Computed values

1. Co in Fm-3m: LAK (remark: doubtful) density of states within about 0.4 eV of the Fermi level 1.895 states/eV per atom
2. InAlPAs in P3m1, +4.5% uniaxial strain along [11-20], other dimensions held: HSE06@PBE computed smallest direct gap 0.994 eV
3. Ga2Al3BAs6 in P3m1, trigonal, under +2.25% shear between [11-20] and [1-100]: PW91 computed band gap 0.00 eV
4. Ga3AlAs2Bi2 in Cm, monoclinic: PET-OMat-S (machine-learned potential) formation energy -0.12 eV/atom
5. manganese distannide (MnSn2) in I4/mcm, tetragonal: LDA density of states within about 0.2 eV of the Fermi level 0.583 states/eV per atom, spin polarisation near the Fermi level -31.31 %, largest spin moment on one atom 2.036 μB; vs measured: ordered moment = 2.33 μB (for Mn)
6. Mn4HgPb in P-6m2, hexagonal, (10-10) biaxial strain, ε = +1.2%: SevenNet-0 (machine-learned potential) energy relative to the unstrained cell 1.449 meV/atom, mean in-plane stress, positive in tension 1.081 GPa
7. lanthanum tantalate (LaTaO4) in P4/mmm, tetragonal, using the LuTaO4 cell parameters: rSCAN hole mass (harmonic mean over directions) 1.066 m_e
8. HfSnO4 in Cmmm, orthorhombic, (001) biaxial strain, ε = +2%: LDA (remark: without LO-TO splitting) highest zone-center phonon frequency 740 cm-1
9. WSTe in Pm, +2% biaxial strain in the (001) plane: rev-vdW-DF2 longest distance from Te to its first shell of neighbours 2.752 Å, strain normal to the (001) plane -0.989 %
10. Cd2PI in P3m1, trigonal: PET-OMAD-S (machine-learned potential) shear modulus (Hill average) 11.95 GPa, Young's modulus (Hill average) 31.74 GPa, elastic constant C11 71.35 GPa, elastic constant C12 38.18 GPa, elastic constant C13 10.84 GPa, elastic constant C33 38.72 GPa
11. Pd3Nb2Se8 in Pbam, -3.6% uniaxial strain along [100]: GGA-PBEsol lattice constant a 10.34 Å, lattice constant b 15.20 Å, lattice constant c 3.555 Å, density 6.760 g/cm³, mean distance to the nearest neighbour 2.467 Å, shortest distance from Se to its first shell of neighbours 2.418 Å
12. ScInN2 in C2/m, monoclinic, (001) biaxial strain, ε = -0.75%: GGA-PBEsol computed smallest direct gap 1.500 eV
13. HfSSe in Pm, monoclinic, (001) biaxial strain, ε = -0.5%: GGA-PBEsol computed band gap 0.17 eV
14. SrIn2SbP in P63mc, hexagonal, under uniaxial strain of +1.5% in the [0001] direction, other dimensions fixed: TASK computed smallest direct gap 0.608 eV
15. K4AgAuBi2 in C2/m, monoclinic, +1% (100) biaxial strain, out-of-plane dimension fixed: r²SCAN computed band gap 1.21 eV
16. γ-indium monoselenide: PBE+D3(BJ) volume 29.3 Å³/atom
17. InCl3 in P-3m1, at 12 GPa: HSE06@PBE computed smallest direct gap 2.596 eV
18. Na2LiSc3S6 in P2/m: GGA-PBE volume 18.6 Å³/atom
19. BaMg4Si3 in P4/mmm, tetragonal: r²SCAN+rVV10 formation energy -0.35 eV/atom
20. MgS in P63mc, -1.2% biaxial strain in the (0001) plane: WC computed smallest direct gap 3.498 eV
21. Ga4PAs3 in Amm2, orthorhombic: PET-OMat-S (machine-learned potential) formation energy -0.35 eV/atom
22. HfNbO4 in P4/mmm, tetragonal: SCAN density of states within about 0.2 eV of the Fermi level 0.788 states/eV per atom
23. BaPbF2Cl2 in R-3m, rhombohedral: GGA-PBE (remark: doubtful) hole mass (harmonic mean over directions) 3.140 m_e
24. cubic strontium titanate, external pressure of 6 GPa: GGA-PBEsol (remark: doubtful) static dielectric constant 311.2; vs measured: SrTiO3 (Pm-3m) at ambient pressure: static permittivity = 300 (microwave)
25. potassium hexachlorotantalate(IV) (K2TaCl6) in Fm-3m, cubic: GGA-PBE density of states within about 0.2 eV of the Fermi level 0.798 states/eV per atom
26. Pd3AgCuIn in P3m1, trigonal: GGA-PBEsol formation energy -0.28 eV/atom
27. Mo4AlC3 in P63/mmc, +3% uniaxial strain along [11-20], other dimensions held: GGA-PBEsol density of states within about 0.4 eV of the Fermi level 0.627 states/eV per atom, energy relative to the unstrained cell 9.912 meV/atom, uniaxial stress, positive in tension 9.512 GPa
28. Ca2OI2 in Cmmm, orthorhombic: MACE-MPA-0+D3(BJ) (machine-learned potential) (remark: without LO-TO splitting) highest zone-center phonon frequency 355 cm-1
29. LiTlSn2As4 in I-4, tetragonal, external pressure of 3 GPa: PBE0@PBE computed band gap 1.19 eV
30. HfTiGe2 in Pmma, orthorhombic: GGA-PBEsol formation energy -0.52 eV/atom
31. CdSnO2 in P4mm, on the lattice of MgSnO2: HSE06@PBE computed smallest direct gap 1.542 eV
32. strontium germanate (SrGeO3) in R32, rhombohedral: MACE-MPA-0 (machine-learned potential) (remark: without LO-TO splitting) highest zone-center phonon frequency 715 cm-1